1. norsethite BaMgC2O6 (R-3m): DFT (PBE) electron effective mass m* 0.96 m0
2. GeMgO2 (P21/m): PW91 (remark: doubtful) electron effective mass m* 0.85 m0
3. H2CdGeO4 (Pm): DFT (PBE) electron effective mass m* 0.26 m0
4. Hf3TiO8 (Pmm2): DFT (PBE) (remark: doubtful) electron effective mass m* 3.57 m0